According to r²SCAN, trigonal As2 Cs1 K2 Rb3 (space group P3m1, no. 156) (-1% uniaxial strain along [0001]) (remark: without LO-TO splitting) has a highest phonon wavenumber at q = 0 (without LO–TO splitting) of 126 cm^-1.

According to r²SCAN, monoclinic Ag1 Ba2 Cu3 O4 (space group C2/m, no. 12) (+2% uniaxial strain along [010], other dimensions held) has a strain-induced change in total energy of 2.182 meV/atom and a uniaxial stress (tension positive) of 1.996 GPa.